Calculated properties

Calculations on a short-circuited Nb(001)/Hf₀.₅Zr₀.₅O₂(001)/Nb(001) capacitor with the film in the ferroelectric Pca2_1 phase (8 cation planes thick, ordered alloy, bcc Nb strained to fit the film, abrupt single-domain model, polarization counted from cubic fluorite) with r²SCAN+rVV10 (remark: not checked against measurements) yield an electric field across the film thickness (negative when opposing the polarisation) of -1.9 MV/cm. With r²SCAN+rVV10, we obtain for the band of the Zn-C stretch of CH2 bonded to C and Zn (one mode per cell) at the reacting site after the step O-SiMe3* + ZnEt2 → O-ZnEt* + SiMe3Et (earlier: SiMe3(NMe2) binds at O-H and loses NMe2 as HNMe2) on α-cristobalite SiO₂(101) surface with 4.9 single silanol groups per nm² (1.6 nm² cell) (remark: not checked against measurements; the product may have lower forms; less sure, as it couples to atoms that were held) an I_IR per cell (E ⊥ surface) of 9.6 km/mol.